Q: What does PET-OMat-S+D3(BJ) (machine-learned potential) give for CuPt-ordered Ga2PAs (space group R3m)?
A: The formation energy is -0.3 eV/atom.